Relaxed structures from a DFT study of these cases:
- Sn on In's site with added F near the interface of amorphous HfO2 on amorphous In2O3
- Sn on In's site near the interface of amorphous HfO2 on amorphous In2O3

They can include metastable forms and reference structures, such as a clean host or a free molecule. Learned potentials proposed many of the starting structures, and made any amorphous part.

A periodic cell (FHf40In51O158Sn, charge +2), relaxed in r2SCAN:
251
Lattice="11 0 0 0 11 0 0 0 26.2338" pbc="T T T"
O 10.932 9.567 0.044
Hf 7.701 8.175 0.176
O 5.838 9.537 0.228
Hf 5.515 5.502 0.304
O 9.535 7.237 0.311
In 9.631 0.134 0.46
O 1.361 0.952 0.523
O 10.91 4.547 0.509
In 1.777 5.595 0.468
O 7.659 0.872 0.591
O 3.808 6.45 0.599
O 2.608 3.67 1.129
O 2.687 9.565 1.212
In 4.377 8.333 1.316
In 5.796 0.393 1.373
In 0.655 2.818 1.514
O 3.881 1.28 1.644
O 6.437 7.321 1.629
O 8.654 9.455 1.575
O 9.857 1.72 1.815
In 10.754 8.443 1.872
In 8.077 3.018 2.037
O 5.556 4.687 2.106
O 0.992 6.712 2.351
In 2.216 0.159 2.491
O 6.29 2.085 2.63
In 4.251 3.123 2.647
O 8.245 5.033 2.643
In 10.107 5.698 3.192
O 0.294 10.119 3.181
O 5.821 10.23 3.245
O 0.168 4.014 3.254
O 4.207 7.592 3.334
O 1.285 1.781 3.431
In 6.54 6.062 3.38
In 7.706 9.192 3.371
O 9.598 7.743 3.591
In 10.203 1.082 3.821
In 2.458 6.506 3.865
O 8.625 2.431 4.098
O 3.379 4.526 4.062
In 6.454 1.021 4.469
O 4.383 2.072 4.542
O 2.873 10.538 4.501
O 6.973 7.728 4.601
In 1.531 3.557 4.697
O 8.294 10.74 4.718
In 4.48 9.107 4.778
In 0.986 9.68 5.209
O 6.466 5.09 5.308
O 2.28 8.052 5.334
O 9.452 5.5 5.412
O 1.342 5.568 5.513
In 8.978 7.512 5.636
O 10.848 0.512 5.73
In 8.341 3.691 5.715
In 4.845 3.767 5.716
O 6.661 2.447 6.005
In 3.446 0.887 6.083
O 5.347 10.775 6.101
O 2.031 2.513 6.409
O 10.375 8.921 6.464
O 4.63 8.072 6.646
O 10.408 3.14 6.666
In 9.057 10.65 6.708
In 6.01 6.493 6.908
In 10.856 5.126 7.032
In 2.685 6.777 7.022
O 4.237 5.279 7.085
O 7.658 7.864 7.169
Sn 0.526 1.549 7.415
O 4.398 2.401 7.418
O 1.979 10.931 7.429
F 8.535 1.826 7.677
In 6.233 1.407 7.764
O 8.027 4.369 7.854
In 5.735 9.364 7.964
O 1.703 5.078 8.126
O 7.465 10.622 8.113
O 10.359 0.131 8.387
O 10.13 6.512 8.404
In 3.058 3.597 8.454
O 7.094 5.326 8.464
O 1.729 7.687 8.6
In 0.345 9.176 8.615
O 4.731 10.998 8.895
In 8.273 7.247 9.099
O 5.986 7.621 9.101
O 1.569 2.088 9.201
In 8.788 3.175 9.409
In 2.704 0.263 9.52
O 6.612 2.347 9.613
O 10.604 4.084 9.681
O 9.56 8.891 9.725
In 0.783 5.965 9.77
O 4.046 4.19 10.144
In 8.622 10.756 10.054
In 6.047 4.382 10.211
O 1.411 9.925 10.383
O 9.374 1.653 10.73
In 5.588 0.791 10.78
O 6.629 9.962 10.802
In 0.441 2.828 11.1
O 3.617 1.075 11.247
O 7.909 4.226 11.195
O 7.939 7.255 11.185
O 3.562 7.381 11.249
In 5.673 7.938 11.163
O 0.445 7.122 11.448
O 1.647 4.73 11.487
O 5.762 5.826 11.727
In 9.684 8.23 11.867
In 1.99 8.579 11.868
In 3.656 5.388 11.966
O 8.954 10.216 12.122
In 8.28 2.57 12.445
O 6.699 1.196 12.453
O 1.091 1.682 12.765
O 10.228 3.67 12.793
In 7.686 5.805 12.754
In 3.147 2.14 12.971
In 0.239 5.495 13.003
O 4.445 3.691 13.1
O 5.825 8.62 13.173
In 7.08 10.261 13.2
O 0.213 9.008 13.307
O 9.496 6.742 13.437
O 3.133 9.052 13.544
In 10.212 10.79 13.672
O 9.281 1.599 14.026
O 7.212 3.5 14.136
O 3.992 6.079 14.17
O 1.522 4.069 14.254
O 3.703 0.973 14.573
Hf 0.165 2.655 14.562
O 6.719 6.015 14.587
Hf 4.529 8.095 14.737
O 8.811 9.345 14.684
Hf 5.393 4.328 14.809
O 0.807 6.492 14.776
In 2.252 10.431 14.788
O 6.908 0.352 15.128
O 0.522 0.554 15.138
Hf 10.474 7.993 15.196
Hf 2.443 5.525 15.548
Hf 7.954 2.227 15.62
O 9.695 3.64 15.633
O 1.206 8.874 15.745
O 6.223 8.446 15.813
O 3.588 3.856 15.916
O 3.869 9.762 16.081
Hf 4.933 0.63 16.201
O 5.913 2.621 16.242
O 9.232 6.536 16.284
O 3.365 7.209 16.346
Hf 7.152 6.834 16.458
Hf 8.072 10.072 16.51
O 9.15 0.825 16.57
O 0.919 2.464 16.575
O 5.699 5.36 16.715
O 10.04 9.35 16.92
Hf 9.41 4.733 17.284
Hf 0.112 0.794 17.401
O 1.769 5.081 17.398
Hf 2.294 8.555 17.398
O 8.049 3.235 17.474
O 6.258 10.728 17.474
O 3.662 1.187 17.616
Hf 2.58 3.139 17.654
O 7.817 8.364 17.782
O 1.524 10.434 17.899
Hf 6.248 3.994 18.015
O 0.682 7.505 18.145
O 7.657 5.615 18.257
O 4.405 3.457 18.568
O 10.623 4.469 18.792
Hf 9.932 8.626 18.833
O 8.481 10.384 18.811
O 1.501 1.7 18.941
O 10.087 1.565 19.027
Hf 6.567 9.679 19.131
O 3.179 9.045 19.228
Hf 2.928 0.17 19.376
Hf 1.22 5.845 19.385
O 5.832 7.847 19.415
O 3.166 6.253 19.635
O 2.131 3.907 19.66
O 9.08 7.181 19.92
O 4.968 10.757 19.878
Hf 0.24 2.941 20.128
O 6.136 4.483 20.097
Hf 7.156 6.412 20.218
O 10.501 9.9 20.267
Hf 8.94 0.605 20.417
Hf 4.08 3.7 20.538
O 7.202 1.805 20.582
Hf 4.03 7.677 20.552
O 0.532 7.432 20.68
O 3.658 1.723 20.79
O 7.181 10.235 21.057
O 0.282 4.927 21.206
O 1.929 10.751 21.203
O 9.584 2.493 21.32
O 8.415 5.154 21.335
Hf 5.617 0.784 21.518
O 5.488 6.644 21.551
Hf 7.434 3.494 21.82
Hf 0.857 9.106 21.757
Hf 9.909 6.541 21.855
O 1.091 2.48 21.992
O 3.202 4.722 22.04
O 7.812 7.601 22.011
O 2.807 8.058 22.109
O 5.362 2.848 22.167
O 9.319 0.126 22.361
O 10.029 8.529 22.663
O 4.262 10.882 22.684
Hf 2.476 1.055 22.805
Hf 8.054 9.556 22.881
Hf 1.316 4.442 23.027
Hf 10.236 1.791 23.253
O 6.45 4.745 23.267
O 0.649 6.463 23.265
Hf 6.5 6.773 23.389
O 6.769 0.323 23.492
O 8.228 2.8 23.479
Hf 4.435 4.349 23.666
O 6.211 8.807 23.706
O 0.811 0.581 23.791
O 2.953 2.808 23.859
O 9.206 6.298 23.934
O 1.181 9.016 23.871
O 10.769 3.651 24.029
O 4.577 6.394 24.061
Hf 2.643 7.309 24.06
Hf 5.051 10.339 24.509
O 2.467 5.22 24.565
Hf 10.488 7.866 24.704
O 3.162 0.379 24.799
O 8.649 9.087 24.824
O 9.328 1.165 24.957
Hf 7.366 1.819 25.047
O 3.556 8.887 25.004
In 9.396 4.713 25.31
O 6.902 6.551 25.45
O 5.424 1.171 25.531
O 4.875 3.872 25.597
Hf 1.829 10.092 25.58
O 1.276 7.38 25.707
In 3.358 2.171 25.936
O 7.836 3.595 26.167

A periodic cell (FHf40In51O158Sn, charge +2), relaxed in r2SCAN:
251
Lattice="11 0 0 0 11 0 0 0 26.2338" pbc="T T T"
O 10.949 9.57 0.045
Hf 7.712 8.194 0.172
O 5.848 9.544 0.215
Hf 5.502 5.528 0.298
O 9.543 7.24 0.298
In 9.65 0.143 0.447
O 1.375 0.956 0.523
O 10.927 4.56 0.507
In 1.788 5.618 0.484
O 7.671 0.862 0.573
O 3.814 6.493 0.624
O 2.619 3.686 1.123
O 2.724 9.576 1.211
In 5.805 0.408 1.359
In 4.421 8.361 1.385
In 0.668 2.826 1.513
O 3.893 1.297 1.637
O 8.68 9.462 1.566
O 6.464 7.363 1.655
O 9.868 1.729 1.801
In 10.759 8.454 1.882
In 8.096 3.042 2.037
O 5.571 4.717 2.099
O 1.01 6.736 2.365
In 2.239 0.165 2.497
O 6.305 2.104 2.612
In 4.263 3.152 2.628
O 8.254 5.054 2.652
O 0.203 4.036 3.244
In 10.12 5.707 3.205
O 0.321 10.115 3.19
O 5.828 10.226 3.206
O 1.291 1.784 3.428
In 6.545 6.088 3.394
O 4.247 7.605 3.392
In 7.711 9.196 3.353
O 9.59 7.747 3.59
In 10.208 1.069 3.804
In 2.476 6.532 3.887
O 3.394 4.56 4.048
O 8.659 2.452 4.081
In 6.449 1.033 4.441
O 4.364 2.115 4.513
O 2.901 10.53 4.494
O 6.978 7.764 4.628
In 1.565 3.564 4.684
O 8.316 10.758 4.673
In 4.539 9.123 4.849
In 1.023 9.69 5.231
O 6.48 5.12 5.314
O 9.472 5.504 5.412
O 2.32 8.059 5.378
O 1.361 5.57 5.522
In 8.97 7.51 5.64
O 10.851 0.508 5.717
In 8.355 3.694 5.702
In 4.861 3.789 5.701
O 6.665 2.472 5.973
O 5.375 10.86 6.03
In 3.456 0.904 6.057
O 2.03 2.514 6.407
O 10.389 8.906 6.456
O 10.41 3.129 6.687
O 4.68 8.14 6.744
In 9.066 10.643 6.669
In 6.012 6.498 6.941
In 10.878 5.112 7.024
O 4.244 5.292 7.078
In 2.707 6.782 7.054
O 7.69 7.815 7.221
Sn 0.525 1.529 7.403
O 4.413 2.416 7.39
O 1.974 10.919 7.385
F 8.543 1.774 7.617
In 6.222 1.353 7.69
O 8.1 4.335 7.835
O 1.719 5.059 8.136
O 7.476 10.594 8.054
In 5.804 9.289 8.208
O 10.361 0.09 8.377
In 3.056 3.562 8.44
O 7.123 5.245 8.443
O 10.176 6.494 8.412
O 1.75 7.671 8.638
In 0.314 9.113 8.603
O 4.687 10.992 8.818
In 8.3 7.134 9.119
O 5.976 7.41 9.127
O 1.568 2.054 9.196
In 8.799 3.092 9.372
In 2.676 0.214 9.488
O 6.621 2.27 9.569
O 10.594 4.047 9.685
O 9.552 8.828 9.735
In 0.798 5.922 9.783
In 8.619 10.695 10.013
O 4.051 4.117 10.146
In 6.054 4.32 10.179
O 1.386 9.891 10.377
O 6.565 9.818 10.49
In 5.59 0.689 10.714
O 9.376 1.582 10.718
In 0.436 2.802 11.098
O 3.627 0.969 11.23
O 7.91 4.139 11.165
O 7.945 7.16 11.199
In 5.699 7.822 11.183
O 3.574 7.322 11.271
O 1.646 4.688 11.49
O 0.449 7.085 11.459
O 5.774 5.723 11.754
In 1.998 8.543 11.845
In 9.671 8.179 11.869
In 3.658 5.322 11.959
O 8.88 10.147 12.105
O 6.707 1.044 12.389
In 8.252 2.48 12.409
O 1.093 1.656 12.758
O 10.213 3.64 12.786
In 7.721 5.684 12.763
In 3.167 2.059 12.927
In 0.238 5.465 13.012
O 4.415 3.641 13.115
O 5.802 8.625 13.136
O 0.19 8.988 13.297
In 7.1 10.201 13.323
O 9.495 6.705 13.447
O 3.108 9.033 13.538
In 10.211 10.777 13.611
O 9.264 1.565 14.008
O 7.196 3.457 14.08
O 4.005 6.053 14.176
O 1.493 4.067 14.268
O 3.702 0.947 14.571
Hf 0.155 2.635 14.552
O 6.752 5.966 14.59
Hf 4.503 8.08 14.728
O 8.799 9.352 14.695
Hf 5.38 4.312 14.802
O 0.812 6.497 14.771
In 2.238 10.42 14.787
O 6.903 0.36 15.147
O 0.501 0.535 15.119
Hf 10.476 7.985 15.194
Hf 2.437 5.513 15.547
Hf 7.952 2.233 15.611
O 9.68 3.63 15.619
O 1.2 8.867 15.747
O 6.21 8.429 15.771
O 3.581 3.845 15.917
O 3.86 9.752 16.079
Hf 4.923 0.622 16.206
O 5.911 2.627 16.226
O 9.237 6.536 16.286
O 3.355 7.206 16.333
Hf 7.149 6.83 16.445
Hf 8.083 10.085 16.536
O 9.146 0.839 16.573
O 0.916 2.449 16.565
O 5.686 5.364 16.709
O 10.045 9.361 16.928
Hf 9.407 4.73 17.278
Hf 0.109 0.785 17.4
O 1.761 5.075 17.395
Hf 2.296 8.554 17.4
O 8.039 3.239 17.465
O 6.249 10.716 17.475
O 3.66 1.186 17.617
Hf 2.575 3.133 17.654
O 7.804 8.366 17.766
O 1.53 10.432 17.894
Hf 6.241 4.002 18.009
O 0.683 7.502 18.141
O 7.655 5.617 18.248
O 4.401 3.456 18.564
O 10.617 4.468 18.786
Hf 9.945 8.622 18.84
O 8.477 10.382 18.807
O 1.5 1.697 18.938
O 10.088 1.563 19.021
Hf 6.562 9.674 19.136
O 3.179 9.043 19.228
Hf 2.927 0.167 19.382
Hf 1.216 5.843 19.385
O 5.828 7.843 19.412
O 3.163 6.254 19.628
O 2.129 3.906 19.657
O 9.074 7.185 19.913
O 4.968 10.755 19.88
Hf 0.239 2.941 20.125
O 6.13 4.489 20.09
Hf 7.154 6.412 20.217
O 10.505 9.906 20.262
Hf 8.937 0.61 20.413
Hf 4.079 3.701 20.537
O 7.201 1.808 20.575
Hf 4.029 7.671 20.554
O 0.524 7.438 20.671
O 3.658 1.724 20.786
O 7.184 10.238 21.053
O 0.284 4.933 21.201
O 1.93 10.753 21.202
O 9.584 2.497 21.31
O 8.414 5.156 21.33
Hf 5.62 0.786 21.519
O 5.491 6.649 21.557
Hf 7.434 3.497 21.816
Hf 0.859 9.109 21.759
Hf 9.906 6.546 21.855
O 1.093 2.488 21.988
O 3.206 4.73 22.037
O 7.815 7.605 22.004
O 2.801 8.055 22.103
O 5.362 2.853 22.161
O 9.322 0.132 22.352
O 10.031 8.535 22.658
O 4.263 10.885 22.68
Hf 2.479 1.061 22.806
Hf 8.058 9.562 22.879
Hf 1.319 4.45 23.028
Hf 10.239 1.799 23.246
O 6.454 4.747 23.266
O 0.642 6.467 23.266
Hf 6.516 6.774 23.395
O 6.772 0.326 23.481
O 8.23 2.798 23.467
Hf 4.439 4.356 23.667
O 6.222 8.809 23.704
O 0.812 0.588 23.782
O 2.955 2.816 23.857
O 9.193 6.309 23.927
O 1.183 9.023 23.869
O 10.767 3.662 24.023
O 4.59 6.398 24.075
Hf 2.651 7.316 24.061
Hf 5.058 10.341 24.508
O 2.473 5.23 24.564
Hf 10.495 7.877 24.703
O 3.166 0.386 24.797
O 8.662 9.103 24.82
O 9.338 1.171 24.946
Hf 7.376 1.827 25.045
O 3.562 8.898 24.979
In 9.409 4.734 25.316
O 5.43 1.184 25.519
O 6.905 6.564 25.462
O 4.877 3.889 25.601
Hf 1.849 10.088 25.587
O 1.288 7.392 25.704
In 3.359 2.176 25.935
O 7.859 3.595 26.163

A periodic cell (FHf40In51O158Sn, charge +1, net moment 1 μB), relaxed in r2SCAN:
251
Lattice="11 0 0 0 11 0 0 0 26.2338" pbc="T T T"
Hf 7.712 8.137 0.181
O 5.868 9.496 0.186
Hf 5.522 5.495 0.327
O 9.53 7.148 0.278
In 1.789 5.563 0.427
O 10.924 4.511 0.484
In 9.773 0.173 0.61
O 1.106 0.789 0.586
O 3.812 6.437 0.596
O 7.702 0.868 0.676
O 2.607 3.62 1.075
O 2.74 9.544 1.161
In 5.773 0.355 1.349
In 4.413 8.32 1.347
In 0.659 2.78 1.464
O 3.808 1.229 1.584
O 6.407 7.259 1.603
O 8.66 9.398 1.566
In 10.748 8.316 1.803
O 9.835 1.799 1.939
In 7.964 2.973 2.031
O 5.53 4.632 2.112
O 0.992 6.577 2.291
In 2.169 0.082 2.494
O 6.162 2.026 2.636
In 4.2 3.051 2.649
O 8.187 5.012 2.617
O 0.399 9.921 3.004
In 10.065 5.614 3.195
O 5.703 10.156 3.16
O 0.115 3.907 3.285
O 4.213 7.534 3.341
In 7.641 9.209 3.329
O 1.375 1.797 3.405
In 6.476 6.016 3.416
O 9.675 7.66 3.6
In 2.442 6.472 3.793
O 3.401 4.528 4.03
In 10.279 1.735 4.05
O 8.379 2.487 4.104
In 6.279 0.927 4.481
O 6.995 7.696 4.521
O 4.213 2.051 4.583
O 2.747 10.543 4.578
In 1.628 3.515 4.698
In 4.297 9.034 4.819
O 8.032 10.676 4.771
In 0.816 9.592 5.029
O 2.214 8.022 5.247
O 6.386 5.118 5.424
O 1.352 5.533 5.45
O 9.35 5.464 5.425
O 10.772 0.423 5.639
In 8.87 7.473 5.598
In 4.771 3.739 5.757
In 8.136 3.715 5.754
O 6.485 2.372 5.936
O 10.579 2.998 5.925
O 5.169 10.627 6.049
In 3.404 0.854 6.213
O 10.294 8.886 6.424
O 2.062 2.539 6.531
In 8.954 10.561 6.615
O 4.531 7.98 6.685
In 10.854 4.937 6.829
In 2.633 6.768 6.957
O 4.134 5.219 7.149
O 7.585 7.967 7.137
In 5.923 6.449 7.202
Sn 0.424 1.614 7.33
O 4.405 2.396 7.534
O 1.823 10.996 7.576
O 8.216 3.08 7.758
In 5.654 9.562 7.89
In 6.454 1.883 7.959
O 1.589 5.106 8.102
O 7.418 10.941 8.061
O 10.161 0.31 8.286
F 10.694 3.258 8.389
O 9.776 5.985 8.389
O 1.467 7.75 8.371
In 3.014 3.639 8.521
In 0.378 9.465 8.521
O 7.053 5.426 8.735
In 8.14 7.343 9.07
O 5.918 7.889 9.083
O 4.605 10.961 9.063
O 1.602 2.154 9.391
In 8.899 4.076 9.441
In 0.592 6.215 9.543
O 9.573 8.943 9.564
In 2.671 0.372 9.686
O 6.335 2.45 9.926
In 8.624 10.966 9.983
O 3.907 4.457 10.178
In 5.961 4.496 10.28
O 1.327 9.978 10.404
O 9.328 1.96 10.629
O 10.65 4.647 10.602
O 6.703 10.081 10.834
In 5.501 0.816 10.932
In 0.328 2.712 11.11
In 5.633 8.119 11.136
O 7.948 7.431 11.159
O 3.543 7.483 11.218
O 7.867 4.393 11.341
O 0.545 7.142 11.386
O 3.541 1.092 11.48
O 5.739 6.023 11.729
In 9.757 8.334 11.722
In 2.003 8.657 11.889
O 9.097 10.336 11.975
O 1.877 4.346 12.131
In 3.699 5.522 12.056
In 8.257 2.641 12.439
O 6.752 1.204 12.535
In 7.625 6.027 12.737
O 0.911 1.507 12.797
In 0.07 5.485 12.766
O 10.225 3.623 13.004
In 3.038 2.345 13.075
O 4.575 3.739 13.113
O 5.861 8.693 13.177
O 0.244 9.023 13.246
In 7.231 10.283 13.182
O 9.494 6.864 13.345
In 10.404 10.915 13.462
O 3.167 9.111 13.555
O 9.239 1.55 14.047
O 7.243 3.491 14.225
O 3.965 6.15 14.161
O 1.726 3.798 14.262
O 3.644 1.064 14.639
Hf 0.098 2.597 14.613
O 6.694 6.043 14.585
O 0.764 6.339 14.634
O 8.831 9.398 14.588
Hf 4.565 8.142 14.731
Hf 5.447 4.312 14.826
In 2.264 10.461 14.825
Hf 10.467 7.979 15.082
O 6.898 0.346 15.161
O 0.491 0.511 15.204
Hf 2.438 5.558 15.52
Hf 7.946 2.182 15.646
O 9.702 3.585 15.712
O 1.225 8.782 15.676
O 6.274 8.463 15.808
O 3.603 3.907 15.939
O 3.889 9.759 16.077
Hf 4.94 0.643 16.195
O 9.219 6.499 16.23
O 5.902 2.61 16.278
O 3.378 7.196 16.35
Hf 7.164 6.825 16.468
Hf 8.082 10.041 16.462
O 9.156 0.788 16.609
O 0.933 2.466 16.599
O 5.724 5.361 16.733
O 10.015 9.24 16.841
Hf 9.402 4.721 17.307
Hf 0.118 0.798 17.409
O 1.746 5.089 17.368
Hf 2.272 8.53 17.383
O 8.046 3.213 17.513
O 6.264 10.717 17.483
O 3.672 1.178 17.638
Hf 2.59 3.15 17.647
O 7.823 8.346 17.788
O 1.52 10.416 17.85
Hf 6.257 3.984 18.027
O 0.682 7.491 18.152
O 7.671 5.609 18.267
O 4.41 3.451 18.568
O 10.627 4.454 18.804
Hf 9.909 8.605 18.792
O 8.511 10.355 18.803
O 10.085 1.564 19.041
O 1.504 1.676 18.954
Hf 6.585 9.661 19.113
O 3.164 9.029 19.205
Hf 2.937 0.152 19.364
Hf 1.225 5.83 19.381
O 5.841 7.826 19.394
O 2.138 3.895 19.644
O 3.172 6.242 19.614
O 9.096 7.164 19.909
O 4.967 10.702 19.903
Hf 0.246 2.922 20.137
O 6.145 4.459 20.104
Hf 7.161 6.392 20.223
O 10.523 9.87 20.235
Hf 8.954 0.58 20.417
Hf 4.094 3.674 20.535
Hf 4.042 7.666 20.526
O 7.215 1.78 20.588
O 0.554 7.386 20.689
O 3.681 1.699 20.771
O 7.201 10.221 21.04
O 0.293 4.893 21.21
O 1.942 10.736 21.204
O 9.595 2.465 21.343
O 8.435 5.117 21.308
Hf 5.628 0.76 21.517
O 5.49 6.625 21.534
Hf 0.863 9.083 21.729
Hf 7.459 3.465 21.83
Hf 9.918 6.508 21.842
O 1.105 2.453 21.996
O 3.206 4.7 22.027
O 7.817 7.569 21.991
O 2.817 8.041 22.081
O 5.377 2.829 22.161
O 9.338 0.091 22.36
O 10.034 8.501 22.639
O 4.26 10.905 22.709
Hf 2.475 1.034 22.814
Hf 8.051 9.531 22.862
Hf 1.321 4.412 23.027
O 6.47 4.737 23.237
Hf 10.241 1.751 23.282
O 0.653 6.429 23.262
Hf 6.508 6.766 23.384
O 6.791 0.285 23.492
O 8.238 2.753 23.501
Hf 4.459 4.346 23.64
O 6.165 8.796 23.622
O 0.82 0.552 23.802
O 2.985 2.789 23.841
O 1.183 8.989 23.837
O 9.206 6.253 23.901
O 10.778 3.617 24.035
O 4.58 6.382 24.029
Hf 2.647 7.292 24.029
O 2.483 5.197 24.55
Hf 5.045 10.294 24.507
Hf 10.486 7.843 24.673
O 8.589 8.973 24.775
O 3.142 0.377 24.859
O 3.553 8.873 24.946
O 9.369 1.085 25.004
Hf 7.43 1.744 25.076
In 9.389 4.703 25.316
O 6.896 6.522 25.433
O 5.464 1.138 25.532
O 4.901 3.871 25.573
Hf 1.8 10.047 25.576
O 1.288 7.366 25.685
In 3.482 2.192 25.892
O 7.832 3.557 26.152
O 10.874 9.48 26.193

A periodic cell (FHf40In51O158Sn), relaxed in r2SCAN:
251
Lattice="11 0 0 0 11 0 0 0 26.2338" pbc="T T T"
O 9.496 6.977 0.213
Hf 7.68 8.05 0.245
O 5.811 9.371 0.195
Hf 5.554 5.41 0.348
In 1.765 5.428 0.438
O 7.682 0.508 0.504
O 1.01 0.674 0.499
O 10.94 4.338 0.48
In 9.738 0.037 0.576
O 3.791 6.26 0.608
O 2.598 3.494 1.099
O 2.65 9.488 1.051
In 4.275 8.209 1.17
In 5.817 0.22 1.386
In 0.554 2.591 1.433
O 3.846 1.099 1.585
O 6.357 7.111 1.577
O 8.741 9.105 1.701
In 10.778 8.149 1.759
O 9.698 1.602 1.97
In 7.982 3.071 2.088
O 5.704 4.511 2.115
O 0.913 6.45 2.316
In 2.217 10.918 2.489
O 6.174 1.958 2.585
In 4.251 2.997 2.588
O 8.373 5.088 2.667
O 0.506 9.659 3.038
O 1.375 1.651 3.169
O 3.962 7.769 3.2
O 6.089 10.189 3.252
O 10.874 3.542 3.407
In 6.627 5.972 3.42
In 10.21 5.49 3.579
In 7.972 8.999 3.63
O 3.468 4.675 3.926
In 2.421 6.561 3.856
O 9.617 7.584 4.045
In 10.199 1.503 4.093
O 8.268 2.462 4.085
In 6.669 0.935 4.423
In 1.765 3.377 4.388
O 6.59 7.739 4.53
O 3.016 10.334 4.493
O 3.732 2.256 4.583
In 4.782 9.033 4.668
O 8.475 10.72 4.714
O 0.995 5.405 4.922
In 1.008 9.541 5.075
O 6.46 5.05 5.367
O 0.544 0.526 5.479
O 2.049 7.808 5.53
In 4.697 3.851 5.68
O 9.383 5.208 5.671
O 6.266 2.336 5.885
In 8.104 3.527 5.898
O 5.367 10.731 6.018
In 3.461 0.751 6.058
O 9.657 1.913 6.228
In 9.439 7.369 6.16
O 1.454 3.13 6.47
O 10.462 9.198 6.601
O 4.688 8.146 6.676
In 9.048 10.867 6.712
In 0.166 4.93 6.781
In 6.136 6.528 6.961
O 4.277 5.401 7.089
O 7.701 8.013 7.075
Sn 0.451 1.615 7.313
O 4.092 2.488 7.35
In 2.933 7.09 7.285
O 2.033 0.216 7.608
O 7.779 3.094 7.885
In 5.736 9.662 7.904
In 6.099 1.822 7.971
O 10.107 6.522 8.028
O 7.461 0.027 8.108
F 10.468 3.421 8.122
O 1.741 5.389 8.069
O 10.309 0.356 8.43
In 2.973 3.785 8.517
In 0.39 9.51 8.636
O 7.224 5.591 8.7
O 1.737 7.979 8.709
O 4.705 0.217 8.964
In 8.154 7.472 9.113
O 5.986 8.019 9.107
O 1.514 2.357 9.316
In 8.741 3.928 9.447
In 0.644 6.314 9.587
O 9.544 9.049 9.641
In 2.692 0.582 9.652
O 6.096 2.604 9.903
In 8.601 0.06 10.016
O 3.948 4.709 10.026
In 5.969 4.696 10.179
O 10.389 4.817 10.331
O 1.347 10.214 10.463
O 9.297 2.063 10.628
O 6.649 10.213 10.88
In 5.487 0.973 11.017
In 0.334 3.043 11.077
O 7.904 7.542 11.213
O 3.552 7.616 11.216
In 5.628 8.219 11.166
O 7.77 4.444 11.354
O 0.478 7.311 11.389
O 3.505 1.247 11.465
O 1.708 4.748 11.651
O 5.703 6.116 11.731
In 9.708 8.428 11.797
In 1.991 8.778 11.843
In 3.629 5.6 11.971
O 9.061 10.444 12.014
In 8.254 2.752 12.469
O 6.761 1.31 12.588
O 0.895 1.711 12.728
In 7.614 6.081 12.731
In 0.158 5.626 12.834
O 10.204 3.782 12.933
In 2.96 2.433 13.138
O 4.475 3.822 13.077
O 5.825 8.8 13.213
In 7.219 10.366 13.219
In 10.507 0.121 13.304
O 0.208 9.163 13.273
O 9.49 6.925 13.373
O 3.116 9.159 13.558
O 9.243 1.65 14.034
O 3.927 6.186 14.147
O 7.193 3.576 14.236
O 1.631 3.93 14.274
O 3.628 1.113 14.628
Hf 0.086 2.741 14.623
O 6.658 6.124 14.566
O 8.734 9.378 14.641
O 0.748 6.466 14.693
Hf 4.521 8.18 14.723
Hf 5.388 4.394 14.794
In 2.238 10.507 14.839
O 0.496 0.622 15.141
Hf 10.422 8.088 15.097
O 6.88 0.407 15.173
Hf 2.403 5.57 15.507
Hf 7.921 2.252 15.636
O 9.657 3.699 15.689
O 1.187 8.87 15.7
O 3.596 3.933 15.932
O 6.184 8.495 15.858
O 3.859 9.809 16.075
Hf 4.918 0.678 16.195
O 5.882 2.647 16.282
O 9.202 6.58 16.259
O 3.335 7.235 16.34
Hf 7.129 6.88 16.451
Hf 8.056 10.107 16.472
O 9.125 0.858 16.596
O 0.861 2.508 16.635
O 5.694 5.404 16.706
O 10.016 9.371 16.873
Hf 9.369 4.791 17.316
Hf 0.077 0.805 17.39
O 1.73 5.11 17.371
Hf 2.234 8.547 17.381
O 8.027 3.265 17.505
O 6.235 10.753 17.489
O 3.644 1.207 17.631
Hf 2.559 3.167 17.635
O 7.816 8.391 17.775
O 1.508 10.445 17.853
Hf 6.216 4.014 17.995
O 0.639 7.51 18.152
O 7.622 5.649 18.255
O 4.379 3.47 18.562
O 10.598 4.465 18.8
Hf 9.868 8.62 18.785
O 8.471 10.386 18.81
O 10.067 1.545 19.045
O 1.484 1.683 18.956
Hf 6.556 9.669 19.107
O 3.145 9.033 19.197
Hf 2.908 0.157 19.352
Hf 1.204 5.83 19.372
O 5.825 7.829 19.39
O 2.114 3.899 19.638
O 3.147 6.25 19.615
O 9.062 7.166 19.9
O 4.944 10.707 19.897
Hf 0.221 2.917 20.124
O 6.122 4.445 20.094
Hf 7.127 6.381 20.225
O 10.48 9.853 20.251
Hf 8.937 0.564 20.433
Hf 4.077 3.659 20.531
Hf 4.019 7.673 20.524
O 7.196 1.754 20.599
O 0.529 7.37 20.693
O 3.647 1.686 20.782
O 7.171 10.189 21.049
O 0.269 4.872 21.201
O 1.92 10.704 21.187
O 9.577 2.444 21.344
O 8.416 5.086 21.275
Hf 5.612 0.735 21.522
O 5.457 6.615 21.526
Hf 0.833 9.059 21.735
Hf 7.441 3.441 21.831
Hf 9.888 6.474 21.826
O 1.083 2.431 21.987
O 3.186 4.667 22.026
O 7.79 7.529 21.996
O 2.788 8.017 22.082
O 5.358 2.799 22.155
O 9.303 0.063 22.379
O 10 8.465 22.644
O 4.245 10.861 22.701
Hf 2.466 1.007 22.789
Hf 8.025 9.49 22.876
Hf 1.292 4.372 23.015
O 6.442 4.711 23.217
O 0.632 6.384 23.249
Hf 10.222 1.729 23.281
Hf 6.472 6.735 23.387
O 6.769 0.238 23.505
O 8.195 2.691 23.494
Hf 4.433 4.299 23.647
O 6.122 8.761 23.601
O 0.803 0.486 23.754
O 2.978 2.735 23.841
O 1.148 8.913 23.84
O 9.182 6.178 23.865
O 10.741 3.6 24.022
O 4.547 6.34 24.023
Hf 2.607 7.229 24.025
O 2.464 5.129 24.541
Hf 5.018 10.246 24.506
Hf 10.447 7.753 24.663
O 3.122 0.328 24.83
O 8.527 8.88 24.794
O 3.525 8.8 24.949
O 9.395 1.089 25.015
Hf 7.421 1.661 25.083
In 9.381 4.697 25.37
O 6.885 6.453 25.424
Hf 1.724 10.04 25.52
O 5.451 1.065 25.551
O 4.912 3.795 25.567
O 1.245 7.233 25.692
In 3.505 2.11 25.898
O 7.842 3.47 26.203
O 10.823 9.351 26.17
